Simulation summary

diamond (carbon), substitutional B adjacent to substitutional N, charge -1, spin 1/2, about Cs symmetry, nucleus: C with 4 C at 1.53 to 1.55 Å, 2.36 Å from the atom with the most spin, mean of 2 alike; PBEsol on HSE06 geometries; ¹³C Fermi contact term a: 35.0 MHz; axial component b of the carbon-13 hyperfine tensor (A∥ = a + 2b): 2.19 MHz; net unpaired spin inside the atomic Voronoi polyhedron: 0.026 electrons
3C-SiC (F-43m), Fe on Si's site, 3C polytype, charge 0, spin 2, about C3v symmetry, nucleus: C with 3 Si at 1.88 to 1.90 Å and 1 Fe at 1.99 Å, 1.99 Å from the atom with the most spin; r2SCAN on HSE06 geometries (remark: may be spin-contaminated; in a test radical the isotropic part was over 25% off the all-electron value); ¹³C Fermi contact term a: -7.20 MHz; axial component b of the carbon-13 hyperfine tensor (A∥ = a + 2b): -3.05 MHz